First-principles data

Calculations on the N$_{\mathrm{O}}$ defect in rutile O$_{2}$Sn (q = -1) with r2SCAN yield a minimum nitrogen–tin separation r$_{min}$ of 2.00 Å, a radial force constant of the shortest N–Sn pair of 14.9 eV/Å², a d(N–Sn) for the 2nd–3rd nearest Sn atoms of 2.02 Å, a N–Sn stretching force constant for the 2nd to 3rd nearest Sn atoms of 14.0 eV/Å², a minimum nitrogen–oxygen separation r$_{min}$ of 2.67 Å and a radial force constant of the shortest N–O pair of 4.7 eV/Å².